formula  system  functional  remark  result
atomic H coadsorbed with acetylacetonate on Mo(321) (acac preadsorbed at 2.4 per nm²)  1.67 nm² cell, acac: acetylacetonate  rev-vdW-DF2  -  shortest bond from adsorbate H to surface Mo 1.86 Å
H₂ adsorbed on the Si-terminated Mo₃Si(110) surface pre-covered by 17.7 H nm⁻²  surface cell area 1.35 nm²  rev-vdW-DF2  an adsorbed state may be short-lived; the search may have missed a lower arrangement of the layer  shortest bond from adsorbate H to surface Mo 1.88 Å; H-H bond length within the adsorbate 0.85 Å